Calculated properties

RbBeAs in C2/m, No. 12 / HSE06 / static relative permittivity: 9.5
cesium manganese bromide in P6₃/mmc, No. 194 / r²SCAN+U+rVV10, averaged at 300 K / direction-averaged hole mass: 3.32 m_e
Re₂BeAlSi₂ in P4mm, No. 99 / r2SCAN (remark: the magnetic order is undecided) / magnetic energy difference ΔE = E_other − EFM (lowest-energy other order): 1 meV per magnetic atom
defect chalcopyrite cadmium gallium selenide / r2SCAN / ΔEf: -0.75 eV/atom